crystal, space group, system, method, average lattice thermal conductivity at 300 K [W m⁻¹ K⁻¹], in-plane (⊥ c) lattice thermal conductivity at 300 K [W m⁻¹ K⁻¹], κph ∥ c at 300 K [W m⁻¹ K⁻¹], mean κ_lat of the monoisotopic crystal at T = 300 K [W m⁻¹ K⁻¹]
B2PSb, No. 160, under 8 GPa pressure, PET-OMAD-S (machine-learned potential), 150.2, 166.5, 117.6, 174.9
NaAlSe2, No. 164, -, r2SCAN meta-GGA, 4.501, 5.407, 2.691, 4.586